Calculated properties

Zn2STe in P3m1
functional: PBEsol+D3(BJ)
volume: 23 A^3/atom

Cu2InGaTe4 in I-42m, +1% biaxial strain in the (001) plane
functional: DFT-PBEsol
volume: 28 A^3/atom